Computed values

Calculations on the band of the symmetric N-H stretch of NH2 bonded to Hf and Si (one mode per cell) at the reacting site after the step N-H* + HfCl4 → N-HfCl3* + HCl on α-cristobalite SiO2(101) with 4.9 NH2 per nm² (1.6 nm² cell) with PBEsol (remark: not checked against measurements; one of several forms of this termination; the product may have lower forms; rough, from few k-points) yield an IR intensity per cell summed over both in-plane directions of 190 km/mol.